First-principles data

Ag4Zn3 (P6/mmm) / PET-MAD-S 1.6 (machine-learned potential) / G$_{Hill}$: 21.25 GPa / VRH Young's modulus: 58.68 GPa / stiffness matrix element C11: 138.1 GPa / stiffness matrix element C12: 62.26 GPa / stiffness matrix element C13: 43.88 GPa / stiffness matrix element C33: 163.1 GPa